Computed values

Q: What does LDA give for cubic perovskite potassium manganese trifluoride (Pm$\bar{3}$m) (remark: not the ground state)?
A: The net moment is 1.00 μB/atom.

Q: What does GGA-PBEsol give for alpha-cuprous aluminum chloride (+1.5% shear strain between [001] and [110])?
A: The lowest optical phonon at the zone centre (negative if imaginary) is 52.89 cm⁻¹, the mean electronic relative permittivity is 3.171 and the long-wavelength refractive index (mean over directions) is 1.781.